First-principles data

Q: What does AM05 give for Ba₃ZrTi₂O₉ (space group P4mm, No. 99) (at 15 GPa)?
A: The m_e* is 0.59 m_e.

Task: estimate the GLLB-SC result for alpha-disodium disulfide (-1% biaxial strain in the (0001) plane).
Answer: m_e* 0.43 m_e

Q: What does revPBE give for SiSe₂ (silicon(IV) selenide) (space group I-42d, No. 122) (on the lattice of SiS2) (remark: doubtful)?
A: The m_e* is 0.84 m_e.

Q: What does LAK give for Al₂B₄N₃As₃ (space group Amm2, No. 38)?
A: The m_e* is 0.60 m_e.

Q: What does PBEsol give for ordered CdSe₀.₂Te₀.₈ (space group R3m, No. 160) (-3.6% biaxial strain in the (0001) plane) (remark: doubtful: the gap is so narrow that the bands may be inverted)?
A: The m_e* is 0.04 m_e.

Task: estimate the PBEsol result for ordered Sn₀.₁₂₅Si₀.₈₇₅C (space group R3m, No. 160) (+1.2% shear strain between [0001] and [1-100]) (remark: doubtful).
Answer: m_e* 0.46 m_e

Q: What does LDA give for ZnCr2O4 (space group I41/amd) (+2.25% biaxial strain in the (001) plane, other dimensions held)?
A: The m_e* is 0.85 m_e.

Q: What does LDA give for CuInGeS₄ (space group I-4, No. 82) (-1.2% biaxial strain in the (001) plane)?
A: The m_e* is 0.19 m_e.